Relaxed structures from a DFT study of the reaction N-H* + Ge(OEt)4 → N-Ge(OEt)3* + EtOH (first ligand exchange) on β-Si3N4(0001) with 6.0 NH2 and 6.0 NH per nm²

They can include metastable forms, forms that only their symmetry keeps from distorting, and reference structures, such as a clean host or a free molecule. Many lattices were held, and may come from another functional. Learned potentials proposed many of the starting structures, and made any amorphous part.

A slab (6 C, 1 Ge, 59 H, 69 N, 3 O and 45 Si atoms), relaxed in r2SCAN+rVV10 with the first 60 atoms held:
183
Lattice="13.1581 0 0 -6.5791 11.3953 0 0 0 27.5" pbc="T T F"
H 10.907 0.976 6
H 6.859 1.361 6
H 1.971 1.461 6
H 4.328 4.775 6
H 0.28 5.159 6
H 8.55 5.26 6
H -2.251 8.573 6
H 6.859 8.958 6
H 1.971 9.058 6
H 4.546 1.866 6.36
H -0.657 2.727 6.36
H 9.268 3.005 6.359
H -2.033 5.664 6.36
H 5.922 6.525 6.36
H 2.69 6.803 6.359
H 4.546 9.463 6.36
H -0.657 10.323 6.36
H -3.89 10.602 6.359
N 8.772 0 7.197
Si 10.487 0.212 7.197
Si 7.731 1.378 7.197
Si 1.52 2.207 7.197
N -0.203 2.392 7.197
N 4.609 2.426 7.197
N 8.752 2.779 7.197
N 2.193 3.798 7.197
Si 3.908 4.011 7.197
Si 1.152 5.177 7.197
Si 8.099 6.006 7.197
N -1.97 6.225 7.197
N 6.376 6.19 7.197
N 2.173 6.577 7.197
N -4.386 7.597 7.197
Si -2.672 7.809 7.197
Si 7.731 8.975 7.197
Si 1.52 9.804 7.197
N -0.203 9.989 7.197
N 4.609 10.023 7.197
N -4.406 10.375 7.197
N 4.386 0 8.649
N 10.985 1.02 8.649
N 1.97 1.372 8.649
N 6.782 1.406 8.649
Si 5.059 1.591 8.649
Si -1.152 2.42 8.649
Si 9.251 3.586 8.649
N -2.193 3.798 8.649
N 4.406 4.818 8.649
N 0.203 5.205 8.649
N 8.549 5.171 8.649
Si -1.52 5.39 8.649
Si 5.427 6.218 8.649
Si 2.672 7.384 8.649
N 4.386 7.597 8.649
N -2.173 8.617 8.649
N 1.97 8.969 8.649
N 6.782 9.003 8.649
Si 5.059 9.188 8.649
Si -1.152 10.017 8.649
Si -3.908 11.183 8.649
Si 10.492 0.201 10.102
Si 7.739 1.391 10.101
Si 1.505 2.207 10.102
N -0.22 2.391 10.095
N 4.616 2.413 10.094
N 8.761 2.792 10.093
N 2.192 3.798 10.131
Si 3.913 3.997 10.1
Si 1.159 5.188 10.1
Si 8.086 6.007 10.101
N -1.962 6.213 10.094
N 6.361 6.19 10.094
N 2.183 6.589 10.094
N -4.387 7.598 10.13
Si -2.665 7.798 10.103
Si 7.737 8.988 10.102
Si 1.504 9.804 10.1
N -0.22 9.987 10.096
N 4.616 10.01 10.095
N -4.4 10.39 10.095
N 2.192 11.393 10.131
N 4.384 0 11.646
N 10.985 1.003 11.555
N 1.952 1.377 11.556
N 6.795 1.421 11.552
Si 5.077 1.584 11.554
Si -1.164 2.406 11.558
Si 9.249 3.602 11.554
N -2.19 3.8 11.646
N 4.41 4.803 11.554
N 0.216 5.225 11.555
N 8.533 5.175 11.554
Si -1.505 5.388 11.556
Si 5.419 6.207 11.554
Si 2.672 7.396 11.553
N -2.171 8.601 11.557
N 1.95 8.966 11.555
N 6.793 9.017 11.556
Si 5.074 9.187 11.557
Si -1.166 10.005 11.557
Si -3.913 11.199 11.556
N 4.388 7.598 11.65
N -0.157 2.416 12.938
N 4.561 2.45 12.931
N 8.757 2.725 12.931
N 6.423 6.221 12.937
N -2.018 6.254 12.938
N 2.195 6.511 12.945
N -0.162 10.013 12.938
N 4.556 10.056 12.936
N -4.409 10.326 12.94
Si 10.47 0.236 13.025
Si 7.717 1.372 13.021
Si 1.536 2.206 13.02
Si 3.898 4.018 13.011
Si 1.143 5.155 13.015
Si 8.12 6.008 13.016
Si -2.679 7.829 13.024
Si 7.724 8.962 13.017
Si 1.529 9.815 13.004
N 8.76 0.001 13.184
N 2.194 3.797 13.181
N -4.387 7.599 13.18
H 4.166 1.817 13.626
H 9.513 2.67 13.617
H -0.503 3.085 13.626
H -2.445 5.621 13.615
H 2.991 6.39 13.578
H 6.09 6.91 13.613
H 4.176 9.424 13.639
H -3.646 10.271 13.618
H -0.511 10.655 13.651
H 1.906 7.921 14.294
N 10.886 1.137 14.431
N 6.719 1.336 14.419
N 2.101 1.381 14.431
N 4.348 4.922 14.418
N 0.132 5.09 14.412
N 8.682 5.174 14.42
N -2.27 8.728 14.436
N 2.058 8.928 14.406
N 6.719 8.895 14.425
H 8.385 4.216 14.549
H 5.332 5.144 14.514
H -0.554 5.824 14.526
H 1.79 0.427 14.563
H 11.863 1.334 14.598
H 6.096 2.114 14.582
H 6.073 9.66 14.57
H -1.32 8.996 14.655
H 10.41 0.789 15.258
H 7.165 1.009 15.264
H 2.02 1.918 15.285
H 3.973 4.544 15.279
H 0.621 4.891 15.274
H 8.621 5.703 15.28
H -2.769 8.447 15.27
H 7.217 8.667 15.277
Ge 1.77 9.523 16.069
H 4.656 0.359 16.195
O 0.094 10.095 16.161
H 2.535 5.788 16.439
H 0.468 7.166 16.463
O 2.815 10.862 16.563
H -2.432 10.271 17.007
C -1.813 11.166 17.11
C 1.145 7.162 17.331
O 2.037 8.279 17.302
C -0.364 10.792 17.322
H 4.669 11.31 17.271
C 1.951 5.882 17.36
H 6.828 0.295 17.485
H 1.294 5.012 17.46
H 4.229 9.604 17.452
C 3.848 10.63 17.531
H 4.395 0.354 17.958
H 2.643 5.888 18.206
H 0.517 7.245 18.229
H -0.249 10.156 18.213
C 3.35 10.904 18.933
H 9.547 0.531 19.007
H 2.549 10.208 19.192
H 4.16 10.785 19.659
